First-principles data

| compound | space group | system | method | remark | result |
|---|---|---|---|---|---|
| wurtzite AlN with 50% Sc on the cation sublattice | - | (0001) thin film under -1% biaxial strain, one quasirandom Al24Sc24N48 supercell | r2SCAN+rVV10 | - | mass per unit volume 3.468 g/cm^3; effective polar phonon frequency perpendicular to the c axis 598 cm-1; effective polar phonon frequency along c 434 cm-1 |
| molybdenum nitride Mo2N | I4_1/amd, tetragonal | randomly distributed N vacancies, defect-to-lattice-site ratio 6.2:100, corresponding to 19% of the nitrogen positions | DFT (PBEsol) | the perfect host distorts too; even the perfect host changes shape in PBEsol, so it may not keep this structure | mass per unit volume 9.76 g/cm^3; volume change relative to the perfect crystal with the same number of lattice sites (uncertainty at least 0.5 percentage points) -3.1 % |